{"formula": "reaction Ru(EtCp)(dmpd)* → Ru(EtCp)* + dmpd* on Ru(0001) precovered with 7.5 CO per nm²", "case": "1.59 nm² cell, dmpd: 2,4-dimethylpentadienyl", "xc": "r²SCAN+rVV10//rev-vdW-DF2", "remark": "the same calculation in rev-vdW-DF2 missed its lab check on clean surfaces' barriers; the barrier may be too high, as the path starts above the reactants' lowest state; DFT didn't follow the whole path", "activation energy (Ea) relative to the adsorbed reactant state [eV]": 1.64}
{"formula": "AlN (aluminum nitride)", "sg": "F-43m, #216", "case": "fully relaxed (111)[1-10] shear deformation", "xc": "HSE06 on r²SCAN geometries", "remark": "on a coarse k-mesh that may miss the band edges", "band-gap energy at the highest point of the r2SCAN stress–strain curve [eV]": 4.17}
{"formula": "amorphous In-Ga-Zn oxide (In:Ga:Zn = 1:3:6)", "case": "Ga atom (bonded to 4 O; to 5 O without the defect; 3.35 Å from the defect) at interstitial H (charge -1; as H on metal; nearest metals Zn at 1.7 Å, Zn at 1.7 Å, Ga at 2.9 Å, Zn at 3.1 Å and Ga at 3.4 Å)", "xc": "HSE06 on r²SCAN geometries", "remark": "such values missed their lab check; a learned potential made the glass; usually not the lowest form at this charge; the sign means little, as η is near 1", "gallium-71 quadrupolar coupling C_Q [MHz]": -29.0}
{"formula": "hydroxylated β-Ga2O3 substrate, (010) face, OH site density 5.8 nm^-2 (terminal) and 5.8 nm^-2 (bridging)", "case": "reaction O-H* + Ti(OiPr)4 → O-Ti(OiPr)3* + iPrOH (first ligand exchange), surface cell area 1.37 nm²", "xc": "RPBE//r²SCAN+rVV10", "remark": "r2SCAN+rVV10 missed its lab check on barriers; crowded by its periodic images", "Ea from the adsorbed state [eV]": 0.06, "ETS − E(separated reactants) [eV]": 1.49, "Ea,rev (from adsorbed products) [eV]": 0.32}
{"formula": "Rh(EtCp)(cod) adsorbed on Rh(111) precovered with 5.7 NH per nm²", "case": "1.57 nm² cell, cod: 1,5-cyclooctadiene", "xc": "optB88-vdW//rev-vdW-DF2", "remark": "the same calculation in rev-vdW-DF2 missed its lab check on clean surfaces", "chemisorption or physisorption energy (negative if bound) [eV]": -1.24}
{"formula": "VSi2", "sg": "P6222", "case": "C trapped at a vacancy of V, C next to 4 Si and 1 V, including the vacancy's formation, C taken from CH4 with release of H2, removed V referred to the pure element", "xc": "RPBE on rescaled r²SCAN geometries", "remark": "not checked against measurements", "heat of solution without zero-point correction [eV]": 6.36, "heat of solution with the ZPE correction calculated in r2SCAN [eV]": 5.82}
{"formula": "dissociation of SiH2I2* into SiHI2* and H* on the Si-terminated C54 TiSi2(111) surface precovered with 5.9 I atoms/nm²", "case": "1.36 nm² surface supercell", "xc": "harmonic transition-state theory on rev-vdW-DF2", "remark": "this method missed its lab check on clean surfaces' barriers; the layer has a lower arrangement that the search missed; the surface itself rearranges; only an estimate, as no saddle converged", "log10 of the forward rate constant in s⁻¹ at 200 °C": -0.5, "log10 of the forward rate constant in s⁻¹ at 300 °C": 1.7, "log10 of the forward rate constant in s⁻¹ at 400 °C": 3.2, "log10(reaction probability per collision from the gas) at 300 °C, site blocking by the layer ignored": -11.0}
{"formula": "amorphous Hf2Si2O5N2 network", "case": "reaction Si-O + HCl → Si-Cl + H-O of one molecule with one Si-O bond, for one 1.61 Å Si–O bond selected for low transition-state energy, attacked Si coordinated by 3 O and 1 N, leaving O by 2 Si, Si–O–Si angle 176°", "xc": "rev-vdW-DF2 on r²SCAN+rVV10 geometries", "remark": "barely checked against measurements; a learned potential made the glass; probably about 0.2 eV too low, to judge by coupled cluster on molecules; the search is unsure in glasses with a metal; the attacked bond doesn't fully break; a higher saddle may lie on the way", "ΔE‡ (relative to the separated gas molecule and glass) [eV]": 0.97}
{"formula": "clean m-HfO2(001)", "case": "surface Hf atom (bonded to 5 O, and to O of the adsorbate; 0.8 Å below the adsorbate-free surface's top heavy atom) beside adsorbed atomic O, adsorbed at an areal density of 0.95/nm²", "xc": "r²SCAN on r²SCAN+rVV10 geometries", "remark": "the surface is metastable, as it has a lower form", "Bader charge on Hf in the ground state [e]": 2.64, "Bader charge of Hf with the core hole (hole charge included) [e]": 2.76}
{"formula": "ordered Ga0.5Al0.5Sb", "sg": "P-4m2, #115", "case": "zinc on the gallium site, alloy with an ordered atomic arrangement", "xc": "r²SCAN+rVV10", "net atomic charge of Zn from Bader analysis, defect charge state -1 [e]": 0.34}
{"formula": "the reaction SiH2I2* → SiH2I* + I* on Co/Si-terminated CoSi(100) precovered with 20.5 Co per nm²", "case": "1.17 nm² cell", "xc": "harmonic transition-state theory on optB88-vdW//rev-vdW-DF2", "remark": "the same calculation in rev-vdW-DF2 missed its lab check on clean surfaces' barriers; an adsorbed state may be short-lived; it may split as it lands; further bonds break past the saddle", "log10 of the forward rate constant in s⁻¹ at 200 °C": 11.9, "log10 of the forward rate constant in s⁻¹ at 300 °C": 12.1, "log10 of the forward rate constant in s⁻¹ at 400 °C": 12.2}
{"formula": "SiO2(101) (α-cristobalite, 4.9 single silanols/nm²)", "case": "band of the Mg-O stretch of OH2 bonded to Mg (one mode per cell) at the reacting site before the step Mg-O-H* + HfCl4 → Mg-O-HfCl3* + HCl (earlier: MgCp2 binds at O-H and loses Cp as CpH, then H2O replaces the grafted group's Cp with OH, releasing CpH), 1.6 nm² supercell", "xc": "r²SCAN+rVV10", "remark": "such values missed their lab check in r2SCAN+rVV10; other bonds also changed, which the equation doesn't show; less sure, as it couples to atoms that were held", "harmonic frequency [cm-1]": 443, "vibrational wavenumber in the harmonic approximation with hydrogen exchanged for deuterium [cm-1]": 433}
{"formula": "cubic zinc selenide", "case": "vacancy on the Zn sublattice, charge -2, defect conc. 1E20 cm-3, w/o free-carrier scattering", "xc": "r²SCAN + T-matrix and Boltzmann transport", "remark": "this method missed its lab check on dopants that give free carriers; the defect's scattering is probably a little low; a lower structure may have been missed; this charge state may not be the stable one", "κL reduction at 300 K [%]": 38, "defect contribution to the thermal resistivity at 300 K [m K/kW]": 34}
{"formula": "In-Zn-O in the amorphous phase (In:Zn at. ratio 1:5)", "case": "mean spectrum of 8 random O atoms, defect-free, melt-quenched sample 2, broadened by 1 eV, energy scale aligned to the experimental peak of ZnO", "xc": "LAK with a full core hole on r²SCAN geometries", "remark": "such values missed their lab check; a learned potential made the glass", "oxygen K-edge XAS onset (0.25 Mb cross-section threshold) [eV]": 531.70, "O K-edge XAS centroid (528–548 eV) [eV]": 538.53, "energy of the 1st of 2 peaks in the oxygen K-edge X-ray absorption spectrum [eV]": 534.4, "energy position of oxygen K-edge XANES peak 2 of 2 [eV]": 536.9}
{"formula": "bare W(110)", "case": "surface W atom (bonded to 10 W, and to F of the adsorbate; level with the adsorbate-free surface's top heavy atom; one of 8 alike) beside the adsorbed product of the step WF4* → WF3* + F* (earlier: WF6 dissociates at its bond to F, then the fragment gives F to the face), coverage 0.88 per nm²", "xc": "r²SCAN+rVV10", "remark": "the product may have lower forms", "minimum W–W bond length [Å]": 2.66, "largest bonded W–W distance [Å]": 3.26, "surface–adsorbate W–F bond length [Å]": 2.11}
{"formula": "In-Ga-O in the amorphous phase (In:Ga at. ratio 1:1)", "case": "O atom (neighbours Ga at 2.01 Å (which has 5 O), In at 2.12 Å (5 O), In at 2.16 Å (5 O), In at 2.32 Å (5 O); 2.4 Å from the defect) at an O vacancy (charge +2; the missing O was bonded to 1 In and 2 Ga; nearest metals Ga at 1.9 Å, Ga at 2.1 Å, In at 2.4 Å, In at 3.4 Å and In at 3.6 Å)", "xc": "DFT-r2SCAN", "remark": "not checked against measurements; a learned potential made the glass; without the cell's charged background, about 0.2 eV higher per unit of positive charge; with the core hole its sign may differ", "initial-state O 1s binding energy relative to the average for oxygen in the defect-free film [eV]": 0.91, "initial-state contribution to the O 1s binding energy shift, referenced to the same atom with no defect present [eV]": 1.44}
{"formula": "4H-silicon carbide", "sg": "P63mc, #186", "case": "cadmium on the silicon site, 4H polytype, charge +1, spin 3/2, on the hexagonal site of Si, about C3v symmetry, nucleus: Cd with 4 C at 2.17 to 2.18 Å, part of the defect, 2.17 Å from the atom with the most spin", "xc": "DD-PBE0 on HSE06 geometries", "remark": "the isotropic part lacks core polarization", "A_iso(¹¹¹Cd) [MHz]": 294, "axial part (A∥ − a_iso)/2 of the cadmium-111 hyperfine interaction [MHz]": -0.35}
{"formula": "dissociation of adsorbed SiH3CH3 into adsorbed SiH2CH3 and H on the Co-covered, Si-terminated CoSi2(111) surface (5.4 Co nm⁻²)", "case": "1.12 nm² surface supercell", "xc": "harmonic transition-state theory on RPBE//rev-vdW-DF2", "remark": "the saddle has no imaginary mode on a rigid slab", "base-10 logarithm of the per-site reverse rate constant in s⁻¹ at 300 °C and unit coverages": 8.5, "log10 of the reactive sticking probability at 300 °C": 0.0}
{"formula": "an extra Rh atom in hydrogenated amorphous carbon (a-C:H) with 36% H", "case": "mean over cells' lowest sites", "xc": "DFT-r2SCAN", "remark": "not checked against measurements; the glass is a bond-switching model", "charge-state transition level (+1/0) referenced to the VBM [eV]": 0.00, "charge-state transition level (0/−1) referenced to the VBM [eV]": 1.92}
{"formula": "non-crystalline Ta2O5 confined between the (001) faces of two TiN electrodes", "case": "Ta atom (bonded to 5 O at 1.94 to 2.23 Å and 1 N at 2.01 Å; 2.1 Å into the amorphous Ta2O5 from the electrode's outer plane) in a stack", "xc": "r²SCAN ΔSCF", "remark": "atoms' shifts narrowly missed their lab check; one small model of the interface; a final state screened by an electron from the metal, up to 1 eV under the poorly screened one; the oxide's binding energies are probably too high", "Fermi-referenced Ta 4f binding energy of the solid minus the vacuum-referenced value for TaF5 gas [eV]": -10.77}
{"formula": "Ge(100)-(2×1) with SH-Ge-Ge-H dimers, all oriented the same way along the row", "case": "reaction S-H* + Si2Cl6 → S-Si(SiCl3)Cl2* + HCl (first ligand exchange; SiCl3 = trichlorosilyl), surface cell area 1.28 nm²", "xc": "transition-state theory on r²SCAN+rVV10", "remark": "this method missed its lab check on barriers", "log k (base 10, s⁻¹) referenced to the adsorbed state, T = 300 °C": 4.0, "log k (base 10, s⁻¹) referenced to the adsorbed state, T = 400 °C": 5.2}
{"formula": "diffusion of the interstitial H along the coincidence interface of Si-terminated CoSi2(111) with Ta-terminated WC-type TaN(0001)", "case": "7:12 coincidence cell, rotation angle 10.9°, TaN strained by -2.2% and -2.2%", "xc": "DFT-PBEsol", "remark": "the same calculation in r2SCAN missed its lab check; an idealized interface", "migration energy along [-101] [eV]": 1.06, "migration energy along [1-21] [eV]": 1.06, "migration barrier along the easiest direction, referenced to bulk [eV]": 0.76, "migration barrier in the easiest direction minus the bulk's, plus the segregation energy [eV]": -0.39}
{"formula": "Si2N2O (disilicon dinitride oxide)", "sg": "Cmc21, #36", "case": "bismuth on the silicon site, charge -2, spin 1/2, about C1 symmetry, nucleus: O with 2 Si at 1.61 to 1.66 Å, 5.27 Å from the atom with the most spin", "xc": "DFT-HSE06", "remark": "this charge is never the stable one", "¹⁷O HFC principal value Aii (lowest in magnitude) [MHz]": -3.69, "¹⁷O A-tensor eigenvalue of intermediate magnitude [MHz]": -3.79, "¹⁷O HFC principal value Aii (greatest in magnitude) [MHz]": -7.04, "core spin-polarisation contribution to A_iso(¹⁷O) [MHz]": 0.77}
{"formula": "bare Ir(111)", "case": "ordered monolayer of the phosphonic acid C7H9O3P (R-PO(OH)2 → RPO3H* + ½ H2, R = benzyl), 3.93 molecules per nm², 2 per cell", "xc": "optB88-vdW on rev-vdW-DF2 geometries", "remark": "not checked against measurements; a thicker slab probably binds a little more strongly", "average reaction energy per adsorbate (uncoated surface and gas as reference, negative = favourable) [eV]": -1.89}